Simulation summary

formula  space group  system  theory  remark  result
CGeSi3  R-3m, no. 166  -  DFT-r2SCAN  -  cell length a 3.623 Å; c-axis lattice parameter 45.24 Å
Cu (copper)  -  vanadium on a lattice site, 3.7% V substitution  DFT-r2SCAN  -  DOS within ~0.4 eV of EF 0.363 states/eV per atom; spin polarization near the Fermi level 14.57 %; net magnetic moment of the simulation cell (spin only) 2.844 μB; maximum site-projected spin moment 2.125 μB
MgNZr3  Pmmm, no. 47  -  DFT-r2SCAN  -  cell length a 3.330 Å; length of lattice vector b 4.427 Å; c-axis lattice parameter 6.488 Å
ScIrCoSn  F-43m  (110) surface, 6.7 Å film  DFT-r2SCAN  -  average nearest-neighbor distance ⟨dNN⟩ 2.662 Å; slab thickness d between the centres of the outermost atoms 4.721 Å; shortest interatomic distance d_min 2.576 Å
ilmenite cadmium metastannate  R-3, no. 148  Ag at the Sn position, 12.5% Ag substitution  DFT (LDA)  -  net magnetic moment of the simulation cell (spin only) 1 μB; maximum site-projected spin moment 0.276 μB
Bi2NTi6  P-3m1, no. 164  (0001) face, film thickness 4.8 Å  DFT-PBEsol  -  surface energy 1.52 J/m2
AgAu5HgInMg4  P2/m, no. 10  -  DFT-PBEsol  -  E_f -0.41 eV atom⁻¹
As5GaIn7Sb3  R3m, no. 160  neutral As self-interstitial, 48-atom host supercell  DFT-HSE06  doubtful  net magnetic moment of the simulation cell (spin only) 0.500 μB; maximum site-projected spin moment 0.168 μB
MoTa3  P4/nmm, no. 129  neutral Mo-site vacancy, 32-atom host supercell  r²SCAN+SOC  -  DOS within ~0.4 eV of EF 1.019 states/eV per atom
Pt3Ni4Al7  P4/mmm  -  DFT-r2SCAN  -  DOS within ~0.4 eV of EF 0.397 states/eV per atom
Cu2NbTi2W  P4mm, no. 99  -  PET-OMat-S (machine-learned potential)  -  K0 154 GPa
As4Ga3In2Sb  I-4m2, no. 119  neutral As self-interstitial, 30-atom host supercell  DFT-HSE06  -  calculated highest occupied to lowest unoccupied eigenvalue gap 0.000 eV
Ag5La4Sr  P4/mmm, no. 123  -  PET-MAD-S 1.6 (machine-learned potential)  -  E_f -0.26 eV atom⁻¹
Na3NpO4  Fmmm, no. 69  F at the O position (site 2 of 3), 1 out of 16  PBEsol+U+D4  -  calculated largest energy gap near the Fermi level 0.763 eV; calculated highest occupied to lowest unoccupied eigenvalue gap 0.575 eV
AlAuS2  P2/c, no. 13  (010) face, film thickness 7.1 Å  PET-MAD-S 1.6 (machine-learned potential)  -  surface energy 0.17 J/m2
Se5Sn5Te  P-1, no. 2  S at the Se position (site 1 of 3), 1 out of 15  DFT-HSE06  -  substitutional energy -0.12 eV
Ag6AsO8Sb  P23, no. 195  -  MACE-MPA-0 (machine-learned potential)  -  cell volume per atom 15.7 Å³/atom
Ga3Ni4Sc4Si  P2/m, no. 10  -  DFT-PBEsol  -  K0 134 GPa
CaCu2Ge2Y  P-3m1, no. 164  (11-20) face, film thickness 6.3 Å  r²SCAN+SOC  -  work function Φ 4.10 eV
Ir2CoAl  -  (11-20) film, about 8 Å thick, with Cu for the outermost Al  DFT-HSE06  -  calculated band gap 0.00 eV
MoNb2W2  Fmm2, no. 42  -  DFT-PBEsol  -  cell volume per atom 16.3 Å³/atom
A15 GeMo3  Pm-3n, no. 223  Li at the Mo position, 1 out of 24  optPBE-vdW  -  substitutional energy 0.53 eV
InNa5O4  Pmmn, no. 59  (010) face, film thickness 7.6 Å  DFT-r2SCAN  -  ionization potential (IP) 3.69 eV
S4Se4SnW3  Pm, no. 6  -  HSE06+D3(BJ)  -  DOS within ~0.4 eV of EF 0.148 states/eV per atom